Simulation summary

[HSE06 on r2SCAN+rVV10 geometries] non-polar orthorhombic (Pbcn) HfO2 with Si on 12.5% of the cation sites, with the dopants filling adjacent cation planes in turn, normal to the polar phase's a axis, stress-free, Hf28Si4O64 cell (remark: not checked against measurements): top of the occupied states relative to that of the polar Pca2_1 phase, anion-aligned = -0.08 eV, conduction band edge relative to that of the polar Pca21 phase, with levels aligned at the anions = 0.10 eV
[PBEsol (partly with r2SCAN force constants) + T-matrix and Boltzmann transport] zinc-blende BP (space group F-43m), O on P's site, charge +1, no free-carrier scattering, 1e20 defects/cm³ (remark: the same calculation in r2SCAN missed its lab check on dopants that give free carriers): average phonon-defect scattering rate at 1.5 THz due to the mass difference only = 0.0087 ns⁻¹, average phonon-defect scattering rate at 2 THz due to the mass difference only = 0.028 ns⁻¹, average phonon-defect scattering rate at 3 THz due to the mass difference only = 0.14 ns⁻¹, average phonon-defect scattering rate at 4 THz due to the mass difference only = 0.47 ns⁻¹, average phonon-defect scattering rate at 6 THz due to the mass difference only = 3.1 ns⁻¹, average phonon-defect scattering rate at 8 THz due to the mass difference only = 14 ns⁻¹